First-principles data

Formula	System	Functional	Result
Mg:Hf0.75Zr0.25O2 in the antipolar Pbca phase, 6.25 cation% Mg, with compensating V_O on 3.12% of O sites	stress-free, one quasi-random Hf23Zr7Mg2O62 cell	r²SCAN+rVV10	mean Bader charge of Mg 1.77 e; mean Bader charge of Hf 2.73 e; mean Bader charge of Zr 2.68 e; mean Bader charge of O -1.37 e
Mg:ZrO2 in the antipolar Pbca phase, 6.25 cation% Mg, with compensating V_O on 3.12% of O sites	clamped to the polar phase's (111) plane at -2% biaxial strain, in its own lowest orientation, one quasi-random Zr30Mg2O62 cell	r²SCAN+rVV10	mean Bader charge of Mg 1.77 e; mean Bader charge of Zr 2.68 e; mean Bader charge of O -1.35 e